Calculated properties

| formula | space group | method | result |
|---|---|---|---|
| Ba2V3O8(OH) | P21/m | r²SCAN+U | elastic modulus c46 2.0 GPa |
| triclinic C7H13ClOPdS | P-1 | r²SCAN+rVV10 | elastic modulus c45 0.6 GPa; elastic modulus c46 3.2 GPa; elastic modulus c56 0.8 GPa |
| monoclinic CaLa5Ir4 | C2/m | r²SCAN | elastic modulus c44 8.4 GPa; elastic modulus c55 12.7 GPa; elastic modulus c66 45.8 GPa; elastic modulus c15 6.4 GPa; elastic modulus c25 7.2 GPa; elastic modulus c35 2.9 GPa |
| orthorhombic La3NiRh2InSn2 | Amm2 | r²SCAN | elastic modulus c11 149 GPa; elastic modulus c12 71.3 GPa; elastic modulus c13 71.1 GPa; elastic modulus c22 127 GPa; elastic modulus c23 69.5 GPa; elastic modulus c33 128 GPa |
| tetragonal RuGa3 | P42/mnm | r²SCAN | elastic modulus c11 219 GPa; elastic modulus c12 83.3 GPa; elastic modulus c13 88.0 GPa; elastic modulus c33 159 GPa; elastic modulus c44 84.2 GPa; elastic modulus c66 86.4 GPa |
| orthorhombic Fe3NiP2 | Pmc21 | r²SCAN | elastic modulus c44 97.7 GPa; elastic modulus c55 114 GPa; elastic modulus c66 91.4 GPa |
| monoclinic Y2O3 (yttrium oxide) | P21/m | r²SCAN | elastic modulus c44 51.7 GPa; elastic modulus c55 80.1 GPa; elastic modulus c66 13.3 GPa; elastic modulus c15 5.2 GPa; elastic modulus c25 -3.6 GPa; elastic modulus c35 -6.2 GPa |
| orthorhombic CsTbZnSe3 | Cmcm | r²SCAN+rVV10 | elastic modulus c11 71.2 GPa; elastic modulus c12 16.4 GPa; elastic modulus c13 11.8 GPa; elastic modulus c22 38.1 GPa; elastic modulus c23 12.1 GPa; elastic modulus c33 88.3 GPa |